| compound | system | functional | remark | result |
|---|---|---|---|---|
| gas-phase reaction CoCl2(CO) → CoCl2 + CO | - | a collision-limit estimate on ωB97M-V//PBE0-D3(BJ) | not checked against measurements; a ground state's spin is unsure | log10 of an upper bound on the high-pressure rate constant in s⁻¹ (200 °C) 12.6 |
| gas-phase reaction YHCl2 → YCl2 + H | - | a collision-limit estimate on CCSD(T)//PBE0-D3(BJ) | not checked against measurements | log10 of an upper bound on the high-pressure rate constant in s⁻¹ (200 °C) -16.9; log10 of an upper bound on the high-pressure rate constant in s⁻¹ (300 °C) -11.1; log10 of an upper bound on the high-pressure rate constant in s⁻¹ (400 °C) -7.1 |
| the gas-phase reaction ZrH2 → ZrH + H | - | a collision-limit estimate on r2SCAN-D4//PBE0-D3(BJ) | not checked against measurements; a ground state's spin is unsure; spin-orbit coupling is treated only roughly | log10 of an upper bound on the high-pressure rate constant in s⁻¹ (200 °C) -15.8; log10 of an upper bound on the high-pressure rate constant in s⁻¹ (300 °C) -10.3; log10 of an upper bound on the high-pressure rate constant in s⁻¹ (400 °C) -6.4 |
| the gas-phase reaction GaCl3(py) → GaCl3 + pyridine | py: pyridine | a collision-limit estimate on CCSD(T)//PBE0-D3(BJ) | not checked against measurements | log10 of an upper bound on the high-pressure rate constant in s⁻¹ (200 °C) 1.6; log10 of an upper bound on the high-pressure rate constant in s⁻¹ (300 °C) 4.4; log10 of an upper bound on the high-pressure rate constant in s⁻¹ (400 °C) 6.4 |
| the gas-phase reaction LaF3 → LaF2 + F | - | a collision-limit estimate on ωB97M(2)//PBE0-D3(BJ) | not checked against measurements | log10 of an upper bound on the high-pressure rate constant in s⁻¹ (200 °C) -53.8; log10 of an upper bound on the high-pressure rate constant in s⁻¹ (300 °C) -41.5; log10 of an upper bound on the high-pressure rate constant in s⁻¹ (400 °C) -32.8 |
| gas-phase reaction SeMe(SH) → SeMe + SH | - | a collision-limit estimate on PBE0-D3(BJ) | not checked against measurements | log10 of an upper bound on the high-pressure rate constant in s⁻¹ (200 °C) -9.8; log10 of an upper bound on the high-pressure rate constant in s⁻¹ (300 °C) -5.1; log10 of an upper bound on the high-pressure rate constant in s⁻¹ (400 °C) -1.9 |
| gas-phase reaction SnCl3(OEt) → SnCl2(OEt) + Cl | - | a collision-limit estimate on r2SCAN-D4//PBE0-D3(BJ) | not checked against measurements | log10 of an upper bound on the high-pressure rate constant in s⁻¹ (200 °C) -20.4; log10 of an upper bound on the high-pressure rate constant in s⁻¹ (300 °C) -13.9; log10 of an upper bound on the high-pressure rate constant in s⁻¹ (400 °C) -9.3 |
| the gas-phase reaction Y(NMe2)3 → Y(NMe2)2 + NMe2 | - | a collision-limit estimate on PBE0-D3(BJ) | not checked against measurements | log10 of an upper bound on the high-pressure rate constant in s⁻¹ (200 °C) -16.5; log10 of an upper bound on the high-pressure rate constant in s⁻¹ (300 °C) -10.2; log10 of an upper bound on the high-pressure rate constant in s⁻¹ (400 °C) -5.8 |
| gas-phase reaction CdEt → Cd + Et | - | a collision-limit estimate on PBE0-D3(BJ) | not checked against measurements | log10 of an upper bound on the high-pressure rate constant in s⁻¹ (200 °C) 12.5; log10 of an upper bound on the high-pressure rate constant in s⁻¹ (300 °C) 13.0 |
| gas-phase reaction Se(SiMe3)Cl → SeCl + SiMe3 | - | a collision-limit estimate on ωB97M-V//PBE0-D3(BJ) | not checked against measurements | log10 of an upper bound on the high-pressure rate constant in s⁻¹ (200 °C) -18.4; log10 of an upper bound on the high-pressure rate constant in s⁻¹ (300 °C) -12.0; log10 of an upper bound on the high-pressure rate constant in s⁻¹ (400 °C) -7.6 |
| gas-phase reaction SbMe2Ph → SbMe2 + Ph | - | a collision-limit estimate on ωB97M-V//PBE0-D3(BJ) | not checked against measurements | log10 of an upper bound on the high-pressure rate constant in s⁻¹ (200 °C) -12.9; log10 of an upper bound on the high-pressure rate constant in s⁻¹ (300 °C) -7.3; log10 of an upper bound on the high-pressure rate constant in s⁻¹ (400 °C) -3.4 |
| gas-phase reaction Ni(MeCp)(allyl) → Ni(MeCp) + allyl | - | a collision-limit estimate on ωB97M-V//PBE0-D3(BJ) | not checked against measurements; unsure, as CCSD(T) disagrees | log10 of an upper bound on the high-pressure rate constant in s⁻¹ (200 °C) -11.7; log10 of an upper bound on the high-pressure rate constant in s⁻¹ (300 °C) -6.2; log10 of an upper bound on the high-pressure rate constant in s⁻¹ (400 °C) -2.3 |
| gas-phase reaction Ru(PhEt)(dmbd) → Ru(PhEt) + dmbd | PhEt: ethylbenzene, dmbd: 2,3-dimethylbutadiene | a collision-limit estimate on ωB97M-V//PBE0-D3(BJ) | not checked against measurements; unsure, as CCSD(T) disagrees | log10 of an upper bound on the high-pressure rate constant in s⁻¹ (200 °C) -16.9; log10 of an upper bound on the high-pressure rate constant in s⁻¹ (300 °C) -10.3; log10 of an upper bound on the high-pressure rate constant in s⁻¹ (400 °C) -5.7 |
| gas-phase reaction WCl(NMe2)5 → WCl(NMe2)4 + NMe2 | - | a collision-limit estimate on PBE0-D3(BJ) | not checked against measurements | log10 of an upper bound on the high-pressure rate constant in s⁻¹ (200 °C) 2.2; log10 of an upper bound on the high-pressure rate constant in s⁻¹ (300 °C) 5.5; log10 of an upper bound on the high-pressure rate constant in s⁻¹ (400 °C) 7.7 |
| gas-phase reaction B(SiMe3)Cl2 → BCl2 + SiMe3 | - | a collision-limit estimate on r2SCAN-D4//PBE0-D3(BJ) | not checked against measurements | log10 of an upper bound on the high-pressure rate constant in s⁻¹ (200 °C) -19.2; log10 of an upper bound on the high-pressure rate constant in s⁻¹ (300 °C) -12.7; log10 of an upper bound on the high-pressure rate constant in s⁻¹ (400 °C) -8.1 |
| gas-phase reaction InH2(NHtBu) → InH2 + NHtBu | - | a collision-limit estimate on r2SCAN-D4//PBE0-D3(BJ) | not checked against measurements | log10 of an upper bound on the high-pressure rate constant in s⁻¹ (200 °C) -11.5; log10 of an upper bound on the high-pressure rate constant in s⁻¹ (300 °C) -6.3; log10 of an upper bound on the high-pressure rate constant in s⁻¹ (400 °C) -2.6 |
| gas-phase reaction Ru(PhEt)(dmbd) → Ru(dmbd) + PhEt | PhEt: ethylbenzene, dmbd: 2,3-dimethylbutadiene | a collision-limit estimate on CCSD(T)//PBE0-D3(BJ) | not checked against measurements | log10 of an upper bound on the high-pressure rate constant in s⁻¹ (200 °C) -16.7; log10 of an upper bound on the high-pressure rate constant in s⁻¹ (300 °C) -10.2; log10 of an upper bound on the high-pressure rate constant in s⁻¹ (400 °C) -5.7 |
| gas-phase reaction Co(dmap)2 → Co(dmap) + dmap | dmap: 1-dimethylamino-2-propoxo | a collision-limit estimate on ωB97M-V//PBE0-D3(BJ) | not checked against measurements | log10 of an upper bound on the high-pressure rate constant in s⁻¹ (200 °C) -30.0; log10 of an upper bound on the high-pressure rate constant in s⁻¹ (300 °C) -20.8; log10 of an upper bound on the high-pressure rate constant in s⁻¹ (400 °C) -14.4 |
| gas-phase reaction ZrCl4(SMe2) → ZrCl4 + Me2S | - | a collision-limit estimate on r2SCAN-D4//PBE0-D3(BJ) | not checked against measurements | log10 of an upper bound on the high-pressure rate constant in s⁻¹ (200 °C) 9.9; log10 of an upper bound on the high-pressure rate constant in s⁻¹ (300 °C) 11.2; log10 of an upper bound on the high-pressure rate constant in s⁻¹ (400 °C) 12.2 |
| the gas-phase reaction CuCl(NMe3) → CuCl + NMe3 | - | a collision-limit estimate on ωB97M-V//PBE0-D3(BJ) | not checked against measurements; unsure, as CCSD(T) disagrees | log10 of an upper bound on the high-pressure rate constant in s⁻¹ (200 °C) -1.2; log10 of an upper bound on the high-pressure rate constant in s⁻¹ (300 °C) 2.1; log10 of an upper bound on the high-pressure rate constant in s⁻¹ (400 °C) 4.4 |
| gas-phase reaction Hf(NMe2)3(OSiH3) → Hf(NMe2)3 + OSiH3 | - | a collision-limit estimate on ωB97M(2)//PBE0-D3(BJ) | not checked against measurements | log10 of an upper bound on the high-pressure rate constant in s⁻¹ (200 °C) -46.9; log10 of an upper bound on the high-pressure rate constant in s⁻¹ (300 °C) -35.4; log10 of an upper bound on the high-pressure rate constant in s⁻¹ (400 °C) -27.3 |
| gas-phase reaction GaH3(NMe3) → GaH3 + NMe3 | - | a collision-limit estimate on CCSD(T)//PBE0-D3(BJ) | not checked against measurements | log10 of an upper bound on the high-pressure rate constant in s⁻¹ (200 °C) 5.2; log10 of an upper bound on the high-pressure rate constant in s⁻¹ (300 °C) 7.3; log10 of an upper bound on the high-pressure rate constant in s⁻¹ (400 °C) 8.7 |
| gas-phase reaction Nb(vinyl)F4 → NbF4 + vinyl | - | a collision-limit estimate on r2SCAN-D4//PBE0-D3(BJ) | not checked against measurements | log10 of an upper bound on the high-pressure rate constant in s⁻¹ (200 °C) -9.9; log10 of an upper bound on the high-pressure rate constant in s⁻¹ (300 °C) -4.9; log10 of an upper bound on the high-pressure rate constant in s⁻¹ (400 °C) -1.3 |
| gas-phase reaction PMe2(OMe) → PMe2 + OMe | - | a collision-limit estimate on ωB97M-V//PBE0-D3(BJ) | not checked against measurements | log10 of an upper bound on the high-pressure rate constant in s⁻¹ (200 °C) -20.2; log10 of an upper bound on the high-pressure rate constant in s⁻¹ (300 °C) -13.5; log10 of an upper bound on the high-pressure rate constant in s⁻¹ (400 °C) -8.7 |
| gas-phase reaction InMe2(acac) → InMe(acac) + Me | acac: acetylacetonato | a collision-limit estimate on r2SCAN-D4//PBE0-D3(BJ) | not checked against measurements | log10 of an upper bound on the high-pressure rate constant in s⁻¹ (200 °C) -9.1; log10 of an upper bound on the high-pressure rate constant in s⁻¹ (300 °C) -4.2; log10 of an upper bound on the high-pressure rate constant in s⁻¹ (400 °C) -0.9 |
| gas-phase reaction Hf(SiH3)Cl3 → HfCl3 + SiH3 | - | a collision-limit estimate on ωB97M(2)//PBE0-D3(BJ) | not checked against measurements | log10 of an upper bound on the high-pressure rate constant in s⁻¹ (200 °C) -10.2; log10 of an upper bound on the high-pressure rate constant in s⁻¹ (300 °C) -5.3; log10 of an upper bound on the high-pressure rate constant in s⁻¹ (400 °C) -1.9 |
| gas-phase reaction BMe2(OH) → BMe2 + OH | - | a collision-limit estimate on ωB97M-V//PBE0-D3(BJ) | not checked against measurements | log10 of an upper bound on the high-pressure rate constant in s⁻¹ (200 °C) -50.5; log10 of an upper bound on the high-pressure rate constant in s⁻¹ (300 °C) -38.4; log10 of an upper bound on the high-pressure rate constant in s⁻¹ (400 °C) -29.9 |
| gas-phase reaction SiCl2(PH3) → SiCl2 + PH3 | - | a collision-limit estimate on r2SCAN-D4//PBE0-D3(BJ) | not checked against measurements | log10 of an upper bound on the high-pressure rate constant in s⁻¹ (200 °C) 12.2; log10 of an upper bound on the high-pressure rate constant in s⁻¹ (300 °C) 13.0 |
| gas-phase reaction MoF4Cl → MoF4 + Cl | - | a collision-limit estimate on ωB97M-V//PBE0-D3(BJ) | not checked against measurements | log10 of an upper bound on the high-pressure rate constant in s⁻¹ (200 °C) -11.0; log10 of an upper bound on the high-pressure rate constant in s⁻¹ (300 °C) -6.2; log10 of an upper bound on the high-pressure rate constant in s⁻¹ (400 °C) -2.8 |
| gas-phase reaction BH3(NH3) → BH3 + NH3 | - | a collision-limit estimate on CCSD(T)//PBE0-D3(BJ) | not checked against measurements | log10 of an upper bound on the high-pressure rate constant in s⁻¹ (200 °C) 5.0; log10 of an upper bound on the high-pressure rate constant in s⁻¹ (300 °C) 7.2; log10 of an upper bound on the high-pressure rate constant in s⁻¹ (400 °C) 8.7 |
| gas-phase reaction TiCl3(NH2) → TiCl3 + NH2 | - | a collision-limit estimate on PBE0-D3(BJ) | not checked against measurements | log10 of an upper bound on the high-pressure rate constant in s⁻¹ (200 °C) -17.8; log10 of an upper bound on the high-pressure rate constant in s⁻¹ (300 °C) -11.7; log10 of an upper bound on the high-pressure rate constant in s⁻¹ (400 °C) -7.5 |
| gas-phase reaction ReO3(NEt2) → ReO3 + NEt2 | - | a collision-limit estimate on r2SCAN-D4//PBE0-D3(BJ) | not checked against measurements | log10 of an upper bound on the high-pressure rate constant in s⁻¹ (200 °C) -19.1; log10 of an upper bound on the high-pressure rate constant in s⁻¹ (300 °C) -12.4; log10 of an upper bound on the high-pressure rate constant in s⁻¹ (400 °C) -7.7 |